Computed values

formula  space group  case  functional  remark  result
interstitial O in non-crystalline InGaZnO₄  -  site with a peroxide configuration at q = 0, O–Ga = 1.91 Å and O–In = 2.13 Å on one O, O–In = 2.19 and 2.33 Å on the other, E_F at the CBM, referenced to ½O₂  HISS  a learned potential made the glass; not checked against measurements, and a related check on crystals missed; a single hole may be bound too weakly; one site in one model  charged-state formation energy (q = -1) -0.17 eV
amorphous MoO₃ with 4.1 × 10¹⁴ OH/cm² (model of Mo native oxide)  -  reaction O-H* + Hf(NMe2)4 → O-Hf(NMe2)3* + HNMe2 (Hf(NMe2)4 = tetrakis(dimethylamido)hafnium) at a full inhibitor layer of aniline (bound by aniline + OH* → C6H6N* + H2O; 2.7 per nm²), 1.46 nm² periodic slab model  optB88-vdW//r²SCAN+rVV10  not checked against measurements; a structure isn't fully relaxed; from a constrained structure, not a true saddle; its electronic state is in doubt; one patch of a glass that a learned potential made  E_TS − E(separated reactants) -0.84 eV; surface reaction barrier starting from the adsorbed state 1.19 eV
dipalladium silicide(0001) surface  P-62m  outer planes as cut: Pd3Si/Pd3Si2/Pd3Si/Pd3Si2 at depths of 0.0/1.7/3.5/5.2 Å  optB88-vdW//rev-vdW-DF2  not checked against measurements  surface energy γ (at mid-range chemical potentials) 1.7 J/m²
CH2CHCH2 adsorbed on Al/Ir-terminated IrAl(110)  -  -  optB88-vdW//rev-vdW-DF2  the same calculation in rev-vdW-DF2 missed its lab check  formation energy w.r.t. CH₄(g) + H₂(g) 2.01 eV
hydrogen-occupied oxygen vacancy (one H) in a-In-Ga-Zn-O, metal atomic ratio In:Ga:Zn = 1:2:1  -  H sitting 1.57 Å from the Ga it is bonded to, first O neighbour of H at 2.29 Å, defect in the 0 charge state  DFT-r2SCAN  a learned potential made the glass  net charge on H by Bader partitioning -0.44 e
MoOCl₂ surface species on a Mo₃Si(110) slab with silicon termination  -  -  optB88-vdW//rev-vdW-DF2  the same calculation in rev-vdW-DF2 missed its lab check; some starts fell apart, so it may be short-lived  adsorbate binding energy (negative = attractive) -3.79 eV; reaction energy to form it from solid molybdenum and gaseous HCl, H₂O and H₂ -3.01 eV
clean Ru(0001)  -  reaction AlH3(NMe3) → AlH2(NMe3)* + H* (AlH3(NMe3) = trihydrido(trimethylamine)aluminium) at a full inhibitor layer of aniline (bound by aniline → C6H6N* + ½ H2; 1.9 per nm²), less one molecule per cell,, 1.57 nm² periodic slab model  optB88-vdW//r²SCAN+rVV10  not checked against measurements  E_TS − E(separated reactants) -3.44 eV; surface reaction barrier starting from the adsorbed state 0.12 eV; transition-state destabilization by the inhibitor (positive if raised), inhibited minus uninhibited surface at their respective best sites 0.33 eV; final-state energy with products adsorbed, relative to reactants at infinite separation -3.49 eV
gaseous TaF4(NCO)  -  name: tetrafluoro(isocyanato)tantalum  B2GP-PLYP-D3(BJ)//ωB97X-D3(BJ)  not checked against measurements  vertical ionisation energy (VIE) 12.38 eV; AIE 11.01 eV; vertical electron affinity (VEA) 0.84 eV; adiabatic electron affinity EA_ad 1.39 eV; anion vertical electron detachment energy (VEDE) 2.59 eV
antipolar orthorhombic (Pbca) HfO2 with Ca on 3.12% of the cation sites, compensating vacancies on 1.56% of the O sites and uncompensated vacancies on 1.56% of the O sites  -  stress-free, one quasi-random Hf31CaO62 cell  HSE06 on r²SCAN+rVV10 geometries  not checked against measurements  shift of the highest occupied level from its position in the polar Pca2_1 phase, using anion alignment -0.02 eV; CBM position referenced to the CBM of the polar Pca21 phase, using anion alignment 0.02 eV
amorphous multicomponent oxide with In, Ga and Zn cations in a mole ratio of 5:1:3  -  O atom (bonded to 2 In and 2 Zn; 3.43 Å from the defect) at interstitial H (charge -1; as a hydroxyl; nearest metals Zn at 2.7 Å, In at 2.8 Å, In at 2.8 Å, In at 2.8 Å and Zn at 2.9 Å)  DFT-r2SCAN  such values missed their lab check; a learned potential made the glass; it may ionize in a larger cell; metals trap two of the electrons, and in HSE06 such forms are almost never as stable as charge +1; includes a lasting rearrangement of the glass; the sign means little, as η is near 1  nuclear quadrupole coupling constant C_Q of ¹⁷O -2.04 MHz; electric field gradient asymmetry parameter 0.96
gas-phase DEA reaction NbH₃ + e⁻ → NbH₂ + H⁻  -  -  ωB97M-V//ωB97X-D3(BJ)  not checked against measurements; a structure keeps a stray imaginary mode  0 K thermochemical threshold energy 2.02 eV
elemental silicon  -  Hfᵢ, spin magnetic moments of 3 and 2 μB in charge states +1 and 0, respectively  DFT-r2SCAN  the spin is unsure; such energies were too low in their lab check  E_em^vert (e⁻ capture, initial q = +1) 0.16 eV; vertical optical transition energy for electron ionization at q = 0 0.25 eV; vertical photoluminescence energy for hole capture at charge 0 0.52 eV; vertical photoionisation energy for hole release from charge state +1 0.61 eV